Q: What does GGA-PBEsol give for Nb at the coincidence-site-lattice interface Cu(111)/bcc Ta(110) (one solute atom per 0.78 nm², matched at 14:10 surface cells, rotated by 10.2°, Ta strained by 3.1% and -2.7%) (remark: the same calculation in r2SCAN missed its lab check; an idealized interface, with no sites tried inside the Ta; the conductor would break within itself first)?
A: The Rice-Wang change in the work of separation per solute atom (negative if embrittling) (solute on the Cu fracture surface) is 0.58 eV.

Q: What does RPBE give for lanthanum solute at the Σ5 (210)[001] coincidence-site-lattice symmetric tilt boundary in bcc molybdenum (one solute atom per 0.89 nm²) (remark: only its sign in r2SCAN was checked against measurements)?
A: The Rice-Wang change in the work of separation per solute atom (negative if embrittling) (solute at its most stable site on either fracture surface) is -3.15 eV.

Task: estimate the r²SCAN result for interstitial N at the metastable form of the coincidence interface of Al-terminated θ-CuAl2(001) with Ta-terminated WC-type TaN(0001) (one solute atom per 1.08 nm², matched at 3:15 surface cells, rotated by 15°, TaN strained by 0.1% and -3.7%) (remark: this method missed its lab check; an idealized interface, with no sites tried inside the TaN; the clean interface may be only metastable; it's nearly two separate defects in one place; may depend strongly on the coverage; the host has moments that may be an artifact; the conductor would break within itself first; the fracture surfaces are metastable).
Answer: Rice-Wang change in the work of separation per solute atom (negative if embrittling) (solute on the CuAl2 fracture surface) 0.42 eV and change in the work of separation per area (solute on the CuAl2 fracture surface) 0.06 J/m²

Task: estimate the RPBE result for P substituting for Cu at the coincidence interface of Al-terminated θ-CuAl2(001) with Ti(0001) (one solute atom per 1.08 nm², matched at 3:15 surface cells, rotated by 15°, Ti strained by 0.1% and -3.6%) (remark: the same calculation in r2SCAN missed its lab check; an idealized interface, with no sites tried inside the Ti; the partner has distorted; the interface was relaxed in a higher electronic state; the conductor would break within itself first; the fracture surfaces are metastable).
Answer: Rice-Wang change in the work of separation per solute atom (negative if embrittling) (solute on the Ti fracture surface) -0.34 eV

Q: What does r²SCAN give for W segregant at the Ti-terminated Cu(111)/TiN(111) coincidence interface (one solute atom per 0.66 nm², matched at 4:3 surface cells, rotated by 30°, TiN strained by -2.4% and -2.4%) (remark: this method missed its lab check; an idealized interface, with no sites tried inside the TiN; the conductor would break within itself first)?
A: The Rice-Wang change in the work of separation per solute atom (negative if embrittling) (solute on the Cu fracture surface) is 0.98 eV and the change in the work of separation per area (solute on the Cu fracture surface) is 0.24 J/m².

Q: What does GGA-PBEsol give for Ru substituting for W at the coincidence interface of tetragonal WSi2(110) with Si-terminated 3C-SiC(111) (one solute atom per 0.71 nm², matched at 4:9 surface cells, rotated by 0.2°, SiC strained by -1.7% and -2.5%) (remark: the same calculation in r2SCAN missed its lab check; an idealized interface, with no sites tried inside the SiC)?
A: The Rice-Wang change in the work of separation per solute atom (negative if embrittling) (solute on the WSi2 fracture surface) is -0.11 eV.

Q: What does RPBE give for V at the coincidence interface of Rh(111) with Al-terminated α-Al2O3(0001) (one solute atom per 0.75 nm², matched at 3:1 surface cells, rotated by 30°, Al2O3 strained by -2.2% and -2.2%) (remark: the same calculation in r2SCAN missed its lab check; an idealized interface, with no sites tried inside the Al2O3; the cell's two interfaces act on each other across the thin layer)?
A: The Rice-Wang change in the work of separation per solute atom (negative if embrittling) (solute on the Rh fracture surface) is -0.02 eV.

Task: estimate the r²SCAN result for the Al_Si substitutional defect at the (101) twin boundary in C54-type TiSi2 (one solute atom per 0.80 nm², with a the shortest axis and c the longest) (remark: not checked against measurements; the host has moments that may be an artifact).
Answer: Rice-Wang change in the work of separation per solute atom (negative if embrittling) (solute at its most stable site on either fracture surface) -0.19 eV, change in the work of separation per area (solute at its most stable site on either fracture surface) -0.04 J/m² and free-surface segregation energy from a substitutional site in bulk TiSi2 (negative if bound) (solute at its most stable site on either fracture surface) -0.47 eV